Computed values

We ran PBE on Fe9Si (space group Cmmm) and found that its ρ is 7.83 g/cm³, its energy relative to the most stable decomposition products is 21 meV atom⁻¹, its atomisation energy per atom is 4.98 eV atom⁻¹ and its density of states at the Fermi level is 0.88 per eV per atom. Measurements on Fe0.9Si0.1 (disordered bcc solid solution, Im-3m) find a density of 7.55 g/cm³ (298 K, approximate value).
We ran r2SCAN+U on MnTi6TeO16 (space group Pmmm, no. 47) and found that its ρ is 4.69 g/cm³ and its energy relative to the most stable decomposition products is 18 meV atom⁻¹.
We ran r2SCAN on Pd7TlB (space group F-43m, no. 216) and found that its ρ is 11.85 g/cm³, its atomisation energy per atom is 4.34 eV atom⁻¹ and its density of states at the Fermi level is 0.44 per eV per atom.
When CsNaSiF6 (space group P4/nmm) is calculated with r2SCAN, the ρ is 3.28 g/cm³ and the atomisation energy per atom is 4.63 eV atom⁻¹.
We ran r2SCAN+U on LiFeP2O7 (space group C2) and found that its ρ is 3.38 g/cm³ and its energy relative to the most stable decomposition products is -29 meV atom⁻¹.
When BaV3S6Cl2 (space group P321, no. 150) is calculated with r2SCAN+rVV10, the ρ is 3.67 g/cm³, the energy relative to the most stable decomposition products is 100 meV atom⁻¹ and the atomisation energy per atom is 4.63 eV atom⁻¹.
When K2Y4Cu4Se9 (space group C2/m) is calculated with r2SCAN, the ρ is 5.11 g/cm³, the energy relative to the most stable decomposition products is 6 meV atom⁻¹ and the atomisation energy per atom is 4.48 eV atom⁻¹.
When Cs2TlCrSe3 (space group C2/m) is calculated with PBE, the ρ is 4.15 g/cm³, the energy relative to the most stable decomposition products is 31 meV atom⁻¹ and the atomisation energy per atom is 2.96 eV atom⁻¹.
When MnCrF7 (space group Imma, no. 74) is calculated with r2SCAN+U, the ρ is 3.43 g/cm³ and the energy relative to the most stable decomposition products is 11 meV atom⁻¹.
We ran r2SCAN on Ba11Sb4Se5 (space group C2/m) and found that its ρ is 4.70 g/cm³, its energy relative to the most stable decomposition products is 55 meV atom⁻¹ and its atomisation energy per atom is 4.05 eV atom⁻¹.
We ran r2SCAN+rVV10 on ordered AgI0.5Br0.5 (space group P4/mmm, no. 123) and found that its ρ is 6.79 g/cm³, its energy relative to the most stable decomposition products is 14 meV atom⁻¹ and its atomisation energy per atom is 2.66 eV atom⁻¹.
We ran r2SCAN+rVV10 on LaRh2Ga2 (space group P4/nmm, no. 129) and found that its ρ is 8.64 g/cm³, its energy relative to the most stable decomposition products is 14 meV atom⁻¹, its atomisation energy per atom is 5.27 eV atom⁻¹ and its density of states at the Fermi level is 0.46 per eV per atom.
When PbNiF8 (space group P-1) is calculated with PBE, the ρ is 4.58 g/cm³, the energy relative to the most stable decomposition products is -14 meV atom⁻¹ and the atomisation energy per atom is 3.28 eV atom⁻¹.
When cubic rubidium germanium bromide (space group Pm-3m, no. 221) is calculated with rev-vdW-DF2, the ρ is 3.99 g/cm³ and the energy relative to the most stable decomposition products is 25 meV atom⁻¹.
When Heusler Ni2VSn is calculated with PBEsol, the ρ is 8.99 g/cm³ and the density of states at the Fermi level is 1.15 per eV per atom.
We ran r2SCAN on CaFe5As3 (space group P2_1/m, no. 11) and found that its ρ is 6.60 g/cm³, its energy relative to the most stable decomposition products is 44 meV atom⁻¹, its atomisation energy per atom is 4.08 eV atom⁻¹ and its density of states at the Fermi level is 0.43 per eV per atom.
We ran r2SCAN on Sc2MnFeSi2 (space group Pmc2_1, no. 26) and found that its ρ is 4.44 g/cm³, its atomisation energy per atom is 4.86 eV atom⁻¹ and its density of states at the Fermi level is 0.534 per eV per atom.
We ran r2SCAN+rVV10 on AgSrTeF (space group P4/nmm, no. 129) and found that its ρ is 6.38 g/cm³, its energy relative to the most stable decomposition products is -25 meV atom⁻¹ and its atomisation energy per atom is 4.30 eV atom⁻¹.
We ran r2SCAN on Rb2LiScBr6 (space group Fm-3m, no. 225) and found that its ρ is 3.78 g/cm³ and its atomisation energy per atom is 3.47 eV atom⁻¹.
We ran r2SCAN on Sc2MgSi2 (space group P4/mbm) and found that its ρ is 3.04 g/cm³, its energy relative to the most stable decomposition products is -11 meV atom⁻¹, its atomisation energy per atom is 4.53 eV atom⁻¹ and its density of states at the Fermi level is 0.31 per eV per atom.
We ran r2SCAN+rVV10 on anhydrite-type sodium perchlorate and found that its ρ is 2.66 g/cm³, its energy relative to the most stable decomposition products is 49 meV atom⁻¹ and its atomisation energy per atom is 3.02 eV atom⁻¹. When NaClO4 (Cmcm) is measured, the density is 2.5 g/cm³ (orthorhombic, single crystal) and the cohesive energy is 2.818 eV per atom.
When MgNiCrO4 (space group Imma, no. 74) is calculated with r2SCAN, the ρ is 4.66 g/cm³, the atomisation energy per atom is 5.16 eV atom⁻¹ and the density of states at the Fermi level is 0.45 per eV per atom.
We ran r2SCAN+rVV10 on Na4TlF5 (space group R-3m, no. 166) and found that its ρ is 4.83 g/cm³ and its atomisation energy per atom is 3.86 eV atom⁻¹.
We ran r2SCAN on LiLaSb2 (space group P4/nmm, no. 129) and found that its ρ is 6.00 g/cm³, its energy relative to the most stable decomposition products is -28 meV atom⁻¹, its atomisation energy per atom is 3.71 eV atom⁻¹ and its density of states at the Fermi level is 0.18 per eV per atom.